{"compound": "C13H18BrNO2S", "space_group": "P-1, triclinic", "method": "r²SCAN+rVV10 shifted to the HSE06 gap", "direct optical absorption onset E_onset at 1 μm⁻¹ [eV]": 5.05, "calculated absorption onset energy minus bandgap [eV]": 0.06, "direct optical absorption onset E_onset at 10 μm⁻¹ [eV]": 5.05, "α_direct at λ = 589 nm [per μm]": 0.00, "maximum theoretical PV efficiency for a 0.5-micrometer-thick absorber (direct absorption only) [%]": 0.0}
{"compound": "HfW2O8", "space_group": "P-3m1, trigonal", "method": "r²SCAN+rVV10 shifted to the HSE06 gap", "direct optical absorption onset E_onset at 1 μm⁻¹ [eV]": 5.37, "calculated absorption onset energy minus bandgap [eV]": 0.07, "direct optical absorption onset E_onset at 10 μm⁻¹ [eV]": 5.79, "α_direct at λ = 589 nm [per μm]": 0.00, "maximum theoretical PV efficiency for a 0.5-micrometer-thick absorber (direct absorption only) [%]": 0.0}